Calculated properties

## ordered GeS0.5Te0.5 (space group Cm), -1.2% uniaxial strain parallel to [100]
DFT (PBE) results
remark: doubtful
lattice constant a: 7.440 Å

## Co1 Ru1 (space group Cm), -3% uniaxial strain parallel to [001]
DFT (PBEsol) results
lattice constant a: 11.11 Å
lattice constant b: 2.580 Å
lattice constant c: 4.966 Å
density: 11.48 g/cm³
mean distance to the nearest neighbour: 2.451 Å
shortest distance from Co to its first shell of neighbours: 2.429 Å

## L10 PtNi, at 4 GPa
DFT (PBEsol) results
lattice constant a: 2.669 Å
lattice constant c: 3.523 Å
density: 16.79 g/cm³
mean distance to the nearest neighbour: 2.582 Å
shortest distance from Ni to its first shell of neighbours: 2.582 Å
longest distance from Ni to its first shell of neighbours: 2.669 Å

## H2 In1 K1 O2 (space group Amm2)
rev-vdW-DF2 results
lattice constant a: 3.929 Å
lattice constant b: 3.984 Å
lattice constant c: 11.62 Å
density: 3.430 g/cm³
mean distance to the nearest neighbour: 1.439 Å

## ordered Hf0.25Zr0.25Ti0.5O2 (space group P2), +1% uniaxial strain parallel to [010]
r2SCAN meta-GGA results
lattice constant a: 4.755 Å
lattice constant b: 5.692 Å
lattice constant c: 5.036 Å
density: 6.012 g/cm³
mean distance to the nearest neighbour: 1.917 Å
shortest distance from Zr to its first shell of neighbours: 2.042 Å

## Cr1 Mo3 N4 (space group P-6m2), +1.6% biaxial strain parallel to (0001)
DFT (PBEsol) results
lattice constant a: 2.834 Å
lattice constant c: 10.99 Å
density: 8.606 g/cm³
mean distance to the nearest neighbour: 2.109 Å
shortest distance from N to its first shell of neighbours: 2.054 Å
longest distance from N to its first shell of neighbours: 2.202 Å

## Fe1 H2 Mn1 O4 (space group Pmc2_1), -1% uniaxial strain parallel to [010]
r2SCAN meta-GGA results
lattice constant a: 3.057 Å
lattice constant b: 4.491 Å
lattice constant c: 9.776 Å
density: 4.375 g/cm³
mean distance to the nearest neighbour: 1.392 Å
shortest distance from H to its first shell of neighbours: 0.992 Å

## C4 Pd1 Pt1 Rb4 (space group C2/m)
DFT (PBEsol) results
lattice constant a: 13.93 Å
lattice constant b: 5.330 Å
lattice constant c: 9.230 Å
density: 4.474 g/cm³
mean distance to the nearest neighbour: 2.150 Å
β of the conventional cell: 131.5 °